DFT results

Compound & Space group & Theory & Result \\
\hline
RbAmS$_{2}$ & R$\bar{3}$m & DFT-HSE06 & calculated E$_{g}$ (direct) 2.10 eV \\
MgZr$_{2}$ & R$\bar{3}$m & DFT-r2SCAN & formation energy from the elements 0.04 eV atom⁻¹ \\
ScGaAl$_{2}$O$_{6}$ & C2/c & DFT-r2SCAN & C$_{46}$ 22.0 GPa \\
CdInCrS$_{4}$ & Imma & DFT-r2SCAN & V/N 21.3 A^3/atom \\
YPd$_{2}$Al & P6$_{3}$/mmc & DFT-r2SCAN & Y 4d PDOS at E$_{F}$ (states/eV/Y atom) 0.68; Pd 4d PDOS at E$_{F}$ (states/eV/Pd atom) 0.15; Al 3p PDOS at E$_{F}$ (states/eV/Al atom) 0.75 \\
ZrGaAl$_{6}$ & Cmmm & DFT-r2SCAN & Zr 4d PDOS at E$_{F}$ (states/eV/Zr atom) 0.93; Ga 4s PDOS at E$_{F}$ (states/eV/Ga atom) 0.060; Ga 4p PDOS at E$_{F}$ (states/eV/Ga atom) 0.29; Al 3p PDOS at E$_{F}$ (states/eV/Al atom) 0.21 \\
BaRhPtGe$_{2}$ & I$\bar{4}$m2 & DFT-r2SCAN & electron occupation of the 5p subshell per barium atom 6.0; E$_{F}$-referenced center of mass of the occupied Ba 5p partial DOS -14.22 eV; electron occupation of the 4d subshell per rhodium atom 8.4; E$_{F}$-referenced center of mass of the occupied Rh 4d partial DOS -3.04 eV; electron occupation of the 5d subshell per platinum atom 9.0; E$_{F}$-referenced center of mass of the occupied Pt 5d partial DOS -4.30 eV \\
trimanganese carbide (Mn$_{3}$C) & Pnma & DFT-r2SCAN & net magnetic moment μ 0.67 μB/atom \\
MoIrPt2 & Pmm2 & DFT-r2SCAN & ρ × λ (worst axis) 12.3 ×10⁻¹⁶ Ω m² \\
Hf2O & Pnnm & DFT-r2SCAN & reflectivity (450 nm) 40 %; reflectivity (550 nm) 43 %; reflectivity (633 nm) 45 %; reflectivity (650 nm) 45 % \\
MgNbCo$_{2}$ & Fm$\bar{3}$m & r²SCAN with spin–orbit coupling & Co orbital moment for magnetization along the c axis 0.050 Bohr magnetons; orbital moment μ$_{L}$ of Co for spins parallel to the a axis 0.050 Bohr magnetons \\
Mg6PtAu5 & Immm & DFT-r2SCAN & optical absorption per unit volume of a small spherical particle in water between 400 and 700 nm 10 μm²/μm³; optical absorption per unit volume of a small spherical particle in water between 700 and 1350 nm 2.3 μm²/μm³ \\
C$_{6}$H$_{14}$CuN$_{2}$O$_{5}$ & C2/c & r²SCAN+rVV10 & electron occupation of the 2p subshell per nitrogen atom 4.1; mean energy of the filled nitrogen 2p states measured from the valence band edge -5.95 eV; electron occupation of the 1s subshell per hydrogen atom 0.6; mean energy of the filled hydrogen 1s states measured from the valence band edge -6.19 eV; electron occupation of the 3d subshell per copper atom 9.3; mean energy of the filled copper 3d states measured from the valence band edge -1.97 eV \\
Cu$_{5}$Zn$_{4}$Te$_{3}$O$_{18}$ & C2/c & r²SCAN+U & formation energy from the elements -1.21 eV atom⁻¹ \\
Tl$_{2}$Cu$_{2}$MnBr$_{6}$ & C2/m & r²SCAN+U+rVV10 shifted to the HSE06 gap & refractive index n (λ → ∞) 2.11; ε$_{∞}$ 4.46; index of refraction at 589 nm 2.20; Δn (long-wavelength limit) 0.037; birefringence value (Δn) at λ = 589 nm 0.040; ν$_{d}$ 17 \\
Ca$_{2}$MgSb$_{2}$ & Cmc2$_{1}$ & r²SCAN+rVV10 & average Bader charge of Ca 1.41 e; average Bader charge of Mg 1.53 e; average Bader charge of Sb -2.18 e \\
LaY$_{2}$Ru & Pnma & DFT-r2SCAN & Y local moment 0.04 Bohr magnetons \\
VNi$_{4}$Zn & C2/m & DFT-r2SCAN & mean V Bader volume 9.6 Å^3; mean Ni Bader volume 11.6 Å^3; mean Zn Bader volume 10.8 Å^3 \\
monoclinic Tl₃Pb₂UTe₆ & C2/m & r²SCAN+rVV10 & electron occupation of the 6d subshell per uranium atom 2.7; electron occupation of the 5f subshell per uranium atom 2.9; mean energy of the filled uranium 5f states measured from the valence band edge -0.73 eV; electron occupation of the 5s subshell per tellurium atom 1.7; mean energy of the filled tellurium 5s states measured from the valence band edge -10.43 eV; electron occupation of the 5p subshell per tellurium atom 4.3 \\
CaCuZn3 & Cmcm & DFT-r2SCAN & bandwidth of hyperbolic dispersion 0.00 eV; avg. Im ε$_{inter}$ for λ from 800 to 2500 nm 39 \\
CsLiGd$_{2}$S$_{4}$ & Cmcm & r²SCAN+rVV10 & electron effective mass m* 0.69 m_e \\
RbAlBr4 & Pnma & r²SCAN+rVV10 & splitting of the top two valence bands 0.00 eV \\
LaScNi2Ga2 & P-3m1 & DFT-r2SCAN & modulus of elasticity in shear 17.9 GPa; Young's modulus E 50.5 GPa; lateral contraction ratio ν 0.41; density ρ 6.64 g/cm³; bulk modulus (K) 90.8 GPa; universal anisotropy 7.6 \\
CaSb6S8I4 & P-1 & r²SCAN+rVV10 & average Bader charge of Ca 1.54 e; average Bader charge of Sb 1.22 e; average Bader charge of S -0.89 e; average Bader charge of I -0.44 e \\
Hf2Rh5As & Pbam & DFT-r2SCAN & percentage of solar radiation absorbed by an opaque slab 45 %; visible light transmittance of a 10 nm film 17 %; bandwidth of hyperbolic dispersion 0.00 eV; avg. Im ε$_{inter}$ for λ from 800 to 2500 nm 35 \\
Ba$_{3}$Pt$_{4}$Sb$_{4}$ & Immm & r²SCAN+rVV10 & electron occupation of the 5p subshell per barium atom 6.0; E$_{F}$-referenced center of mass of the occupied Ba 5p partial DOS -13.48 eV; electron occupation of the 5d subshell per platinum atom 9.2; E$_{F}$-referenced center of mass of the occupied Pt 5d partial DOS -3.17 eV; electron occupation of the 5s subshell per antimony atom 1.7; E$_{F}$-referenced center of mass of the occupied Sb 5s partial DOS -9.55 eV \\
Ca$_{2}$Au$_{5}$Ge$_{3}$ & Ibam & DFT-r2SCAN & density of states at the Fermi level with spin-orbit coupling 0.35 per eV per atom \\
Rh$_{2}$IrTe$_{6}$ & C2/m & DFT-r2SCAN & real part of the dielectric constant at a wavelength of 633 nm 14; ε$_{2}$ at 633 nm 24 \\
Na5NpS5 & C2/m & r²SCAN shifted to the HSE06 gap & refractive index n (λ → ∞) 2.21; ε$_{∞}$ 4.86; index of refraction at 589 nm 2.76; Δn (long-wavelength limit) 0.068; birefringence value (Δn) at λ = 589 nm 0.209; direct absorption onset at α = 1 μm⁻¹ 1.81 eV \\
Ti3Ru4Zn & R-3m & DFT-r2SCAN & interband ε$_{2}$ at 0.5 eV 94; interband ε$_{2}$ at 0.75 eV 34; interband ε$_{2}$ at 1 eV 21; interband ε$_{2}$ at 1.25 eV 18; interband ε$_{2}$ at 1.5 eV 19; interband ε$_{2}$ at 2 eV 34 \\
Ra$_{2}$LaTaO$_{6}$ & C2/m & DFT-r2SCAN & electron occupation of the 5d subshell per lanthanum atom 1.3; mean energy of the filled lanthanum 5d states measured from the valence band edge -2.22 eV; electron occupation of the 4f subshell per lanthanum atom 0.3; mean energy of the filled lanthanum 4f states measured from the valence band edge -1.16 eV; electron occupation of the 5d subshell per tantalum atom 2.4; mean energy of the filled tantalum 5d states measured from the valence band edge -2.93 eV \\
CaAu$_{4}$Zn$_{2}$ & I4/mmm & DFT-r2SCAN & smallest zinc–zinc separation d$_{min}$ 2.65 Å; smallest gold–gold separation d$_{min}$ 2.78 Å; closest Ca–Au contact distance 2.94 Å \\